First-principles data

compound, system, method, remark, result
reaction TiCpCl3* → Ti(cyclo[CCHCHCHCH])Cl3* + H* on Si-terminated TiSi(210) (axes b < c < a), -, harmonic transition-state theory on rev-vdW-DF2, "this method missed its lab check on barriers; a bond is so stretched that an adsorbate may be little more than its pieces; the barrier may be too low, as DFT didn't follow the whole path", "lg(k_rev/s⁻¹) at 300 °C, site-normalised, unit coverages 0.9"
"GeH₃-H + CH3CO3H reaction (Ge–H oxidation, aqueous)", "single-step oxidation in 1 M etchant, 3 extra water molecules treated explicitly", ωB97M-V/SMD//B3LYP-D4, this method missed its lab check, electronic energy of the reactant complex relative to the isolated reactants -18.7 kJ mol⁻¹; electronic energy of the exit-channel complex relative to the separated-reactant asymptote -394.8 kJ mol⁻¹